Task: estimate the r2SCAN+rVV10 result for HCl-covered Ge(100), 4.7 molecules/nm² adsorbed on the clean p(2×2) buckled-dimer reconstruction (1.28 nm^2 surface supercell) (remark: a rebuilt layer, which a real surface needn't reach; from a provisional projection).
Answer: mean ICOHP for H-Ge pairs where the added H binds to 1 Ge -6.05 eV and mean H-Ge bond order (ICOBI) for added H bonded to 1 Ge 0.92